First-principles data

aqueous [Ru(C2H3O2)(OH)(H2O)4]⁺ ion, octahedral, doublet, ligand bound by 1 carboxyl O; ligand, in any protonation state: acetate
functional: ωB97M-V/SMD//B3LYP-D4 with no outer waters
remark: a structure keeps a stray imaginary mode
Ru–O(carboxy) WBI: 0.47
Wiberg index for the ruthenium–hydroxide bond: 0.77
smallest Ru–O(water) Wiberg bond index (WBI): 0.27
maximum Ru–OH₂ Wiberg bond index: 0.35